DFT results

When the recoil ejection of Ta from the surface of uncovered Ta(100) substrate (topmost Ta atom kicked along the outward surface normal, bonded by 9 Ta-Ta bonds, 0.87 nm² supercell, T = 0 K) is calculated with r²SCAN molecular dynamics (remark: this method missed its lab check on differences between elements' cohesive energies; from the kinematics of one elastic head-on hit from behind, so not a sputtering threshold), the He ion energy at which the maximum energy transfer equals the threshold recoil energy is 111 eV, the Ne ion energy at which the maximum energy transfer equals the threshold recoil energy is 26.0 eV, the Ar ion energy at which the maximum energy transfer equals the threshold recoil energy is 15.8 eV, the Kr ion energy at which the maximum energy transfer equals the threshold recoil energy is 10.8 eV, the Xe ion energy at which the maximum energy transfer equals the threshold recoil energy is 9.62 eV and the electron beam energy at the knock-on threshold is 514 keV.
When gaseous SeH(OSiMe3)⁻ (doublet, anion of: hydrido(trimethylsiloxo)selenium) is calculated with ωB97X-D3(BJ), the ZPE correction is 3.286 eV.